When a neutral N vacancy (next to 1 Si) in Mg2SnSiN4 [P2221] (32-atom cell, from the pure elements) is calculated with r2SCAN+D3(BJ) (remark: doubtful: it includes the strain energy of another functional's geometry), the defect formation enthalpy ΔHf is 3.57 eV.
When neutral Ni on the Pt site in Rh2PtNiAl4 [R-3m] (32-atom supercell, referenced to the pure elements) is calculated with DFT (r2SCAN), the defect formation enthalpy ΔHf is 0.85 eV.